First-principles data

Task: estimate the r2SCAN result for the (001) surface plane of bismuth tantalum oxide (Bi4Ta2O11) in #2 (terminated by half a layer of O over O, from the bulk band edges).
Answer: electron affinity 3.62 eV

Task: estimate the HSE06 result for the (01-1) surface plane of cobalt pyroborate in #2 (terminated by O over Co, from the bulk band edges).
Answer: electron affinity 2.43 eV

Task: estimate the HSE06 result for the (10-14) surface plane of Al2CaAs2O7 in #155 (terminated by O over Al, O and O, from the bulk band edges).
Answer: electron affinity 1.30 eV

Task: estimate the r2SCAN+U result for the (110) surface plane of double perovskite NiSr2TeO6 in #12 (terminated by half a layer of Ni over O, from the bulk band edges).
Answer: electron affinity 2.41 eV

Q: What does r2SCAN+rVV10 give for the (30-1) surface plane of ordered ZnTe0.5Se0.5 in #8 (terminated by Zn2TeSe (out of Zn3Te2Se2) over Zn, from the bulk band edges)?
A: The electron affinity is 3.98 eV.

Task: estimate the HSE06 result for the (10-11) surface plane of CaCl2·6H2O in #150 (terminated by H over HO2, from the bulk band edges).
Answer: electron affinity 1.62 eV

Task: estimate the r2SCAN result for the (100) surface plane of sodalite-type Al6Cd4O12Te (terminated by half a layer of Al over 2 Cd, from the bulk band edges).
Answer: electron affinity 4.65 eV

Task: estimate the r2SCAN+rVV10 result for the (10-1) surface plane of C22H34Co2N2O20 in #2 (terminated by CoO2 over H, from the bulk band edges).
Answer: electron affinity 3.55 eV

Task: estimate the r2SCAN result for the (011) surface plane of Re3S4Br in #14 (terminated by Br over S, from the bulk band edges).
Answer: electron affinity 4.74 eV

Q: What does HSE06 give for the (001) surface plane of lanthanum hypophosphite in #2 (terminated by O over H2P and H, from the bulk band edges)?
A: The electron affinity is 1.03 eV.

Task: estimate the r2SCAN+rVV10 result for the (010) surface of C8H8Cu2N8 in P21/c (ending in Cu over N, from the bulk band edges).
Answer: electron affinity 2.85 eV

Q: What does r2SCAN give for the (0001) surface plane of Yb2O2CN2 in #164 (terminated by O over Yb, from the bulk band edges)?
A: The electron affinity is 5.84 eV.

In experiments on ZnO (wurtzite, P63mc), the electron affinity is 4.35 eV.
Q: What does HSE06 give for the (21-30) surface plane of zinc oxide in #186 (terminated by ZnO (out of Zn3O3) over Zn2O2 (out of Zn3O3) and Zn2O2, from the bulk band edges)?
A: The electron affinity is 4.48 eV.

Q: What does r2SCAN+rVV10 give for the (100) surface plane of Bi2O5Te in #39 (terminated by 2 O over Bi, from the bulk band edges)?
A: The electron affinity is 3.15 eV.

Task: estimate the HSE06 result for the (010) surface plane of CsOH·2H2O in #29 (terminated by O over H, from the bulk band edges).
Answer: electron affinity 0.36 eV

Q: What does HSE06 give for the (10-11) surface of In6MoO12 in R-3 (ending in InO2 over In, from the bulk band edges)?
A: The electron affinity is 4.21 eV.

Q: What does HSE06 give for the (101) surface of AgZn2GaO4 in I-42m (ending in half a plane of Ag over O, from the bulk band edges)?
A: The electron affinity is 4.92 eV.

Q: What does HSE06 give for the (010) surface of AgCd2InS4 in Cm (ending in AgCd2InS4 over AgCd2InS4, from the bulk band edges)?
A: The electron affinity is 4.73 eV.

Task: estimate the r2SCAN+U+rVV10 result for the (01-1) surface of C4H20MnN4O18V6 in P-1 (ending in H (out of O2H2) over half a plane of H, COH (out of C2OH2), half a plane of H, 2 N, CH (out of C2OH2), half a plane of H, VO2, H, O2H (out of O2H2) and O, from the bulk band edges).
Answer: electron affinity 3.69 eV

Task: estimate the r2SCAN result for the (011) surface plane of calcium copper oxide (Ca3Cu2O5) in #71 (terminated by half a layer of O over Cu, O and Ca, from the bulk band edges).
Answer: electron affinity 4.05 eV

Q: What does r2SCAN+rVV10 give for the (001) surface plane of palladium nitrate in #14 (terminated by O over O, from the bulk band edges)?
A: The electron affinity is 5.20 eV.

Q: What does r2SCAN+U give for the (100) surface plane of Zn2VO9P2 in #108 (terminated by half a layer of VO over O, from the bulk band edges)?
A: The electron affinity is 4.08 eV.

Task: estimate the r2SCAN result for the (001) surface plane of Sc2GeO5 in #15 (terminated by half a layer of Sc over O, O, 2 O, Sc, GeO, GeO, Sc, 2 O, O, O and 2 Sc, from the bulk band edges).
Answer: electron affinity 1.03 eV

Task: estimate the r2SCAN+rVV10 result for the (10-11) surface plane of calcium arsenide in #164 (terminated by Ca over As, from the bulk band edges).
Answer: electron affinity 1.60 eV